Calculated properties

When SiCl2F2_ad → SiClF2_ad + Cl_ad on IrSi (011) (Si-terminated, axes b < a < c) is calculated with rev-vdW-DF2, the length of the breaking Si-Cl bond in the transition state is 2.14 Å, the abs(ν_imag) at the TS, rigid slab is 133 cm-1, the net Bader charge of the adsorbate at the transition state is -0.25 e and the ΔZPE‡ (forward) is -0.03 eV.
We ran HSE06-D3(BJ)//r2SCAN+rVV10 on the reaction Ni* + 2 Cl* + 2 pyridine(g) → NiCl2(py)2(g) (py = pyridine) at the added Ni atom (originally bonded to 4 Cl) on NiCl2(10-14) + 1 NiCl2 unit (cell area 1.44 nm²) (remark: not checked against measurements; a structure isn't fully relaxed; another spin state is close in energy) and found that its net reaction energy per atom removed is -1.17 eV.
When the homogeneous gas reaction MoI4 + SiH3 → MoI3 + SiH3I (abstraction route) is calculated with transition-state theory with Eckart tunneling on PBE0-D3(BJ)//ωB97X-D3(BJ) (remark: not checked against measurements; in ωB97M-V at 300 °C it's limited by collisions, so only an upper bound; overstated, as the saddle lies below the reactants), the log₁₀[k∞(100 °C)/(cm³ molec⁻¹ s⁻¹)] is -9.4, the log₁₀[k∞(200 °C)/(cm³ molec⁻¹ s⁻¹)] is -9.3, the log₁₀[k∞(300 °C)/(cm³ molec⁻¹ s⁻¹)] is -9.3 and the log₁₀[k∞(400 °C)/(cm³ molec⁻¹ s⁻¹)] is -9.4.
When Zr_{Ni} in Ni is calculated with PBEsol (remark: the same calculation in RPBE missed its lab check), the V_rel is 9.1 Å3, the slope of the defect formation energy versus biaxial strain in the (111) plane (tensile positive) is -183 meV/% and the slope of defect formation energy vs. axial tensile strain, uniaxial stress in the [100] direction is -36 meV/%.
When an extra Mo atom in organosilicate glass (SiCOH) with one methyl group to three Si (charge 0, mean over cells) is calculated with r2SCAN (remark: the glass is a bond-switching model; a saddle is unconfirmed), the Bader charge of Mo at the highest-energy point of the migration path is 0.48 e, the total magnetisation at the diffusion saddle point is 4 μB, the nearest-neighbor distance of Mo at the transition state of migration is 1.94 Å and the distortion energy of the amorphous matrix at the saddle point for migration is 2.49 eV.
When Pt_{Ti} in Ti5Si3 in P6_3/mcm (lowest of the nonequivalent sites, elemental-reference or zero-vacancy-energy bounds for the rich limits, equilibrium with other compounds disregarded) is calculated with optB86b-vdW on r2SCAN geometries (remark: not checked against measurements; a lower electronic state may exist), the E_sol(Pt), Ti-rich, μ_Pt = E_bulk(Pt) is 0.41 eV and the E_sol(Pt), Si-rich, μ_Pt = E_bulk(Pt) is -0.83 eV.
When bare, smooth C49-TiSi2 (110) facet ending in a silicon layer (surface termination: first layer 0.40 Å above second layer ((Si)), primitive in-plane cell) is calculated with r2SCAN + Boltzmann transport (remark: this method missed its lab check on pure metals), the 1 − p, with p the Fuchs specularity parameter (0 for specular reflection) is 0.880, the current-direction-averaged slope of film resistivity versus inverse thickness per surface, thick-film limit is 49.82 μΩ cm nm, the Δρ·d per surface, thick-film limit, I ∥ [001] is 25.14 μΩ cm nm, the Δρ·d per surface, thick-film limit, I ∥ [1-10] is 74.44 μΩ cm nm, the complement of the specularity parameter, 1 - p, before structural relaxation (0 for specular scattering) is 0.863 and the fully diffuse value of one surface's contribution to (ρ − ρ0)d in a thick film is 56.64 μΩ cm nm.
We ran rev-vdW-DF2//r2SCAN+rVV10 on the reaction N-H* + MoO2Cl2 → N-MoO2Cl* + HCl at a full inhibitor layer of 1,2-ethanedithiol (bound by ethanedithiol + NH2* → C2H5S2* + NH3; 3.4 per nm²), less one molecule per cell, on amorphous Si3N4, surface groups: 4.3 NH2/nm² + 4.3 NH/nm² (supercell area of 1.16 nm²) (remark: not checked against measurements; its edge-sharing tetrahedra may be unusually reactive; one patch of a glass that a learned potential made; the reference layer relaxed to a lower form; the slab has a lower form) and found that its energy change of reaction from isolated reactants to adsorbed products is -0.20 eV and its overall reaction energy, separated reactants to separated products is 0.15 eV.